| crystal | space group | theory | auxiliary-field quantum Monte Carlo correction to the cohesive energy [eV atom⁻¹] |
|---|---|---|---|
| Br6KRb2Sb | Fm-3m, no. 225 | AFQMC on cohesion (against r2SCAN) | 0.08 |